Simulation summary

pristine p(2×2)-reconstructed Si(100) with buckled dimers, Cl atom (in Cl3Hf; bonded to Hf; one of 3 alike) of the adsorbed product of the step HfCl4 → HfCl3* + Cl*, coverage 0.85 per nm² by r²SCAN ΔSCF on r²SCAN+rVV10 geometries (remark: its lab check passed, but had no case like this; the product may have lower forms) => core-level Cl 2p3/2 binding energy (from the vacuum level of the adsorbate-free surface, calibrated to one measured line) 203.56 eV